Computed values

Formula; Symmetry; Functional; Remark; Ratio of bulk to shear moduli (K/G); Longitudinal wave speed c_L [km s⁻¹]; Transverse sound velocity [km s⁻¹]; Average elastic wave velocity v_m [km s⁻¹]; Debye temperature T_D [K]; κ_ph,min [W/(m·K)]
Zr3Ni6Zn2; Im-3m; DFT-r2SCAN; metallic, and in good metals electrons carry most of the heat; 2.06; 5.56; 3.02; 3.37; 415; 1.1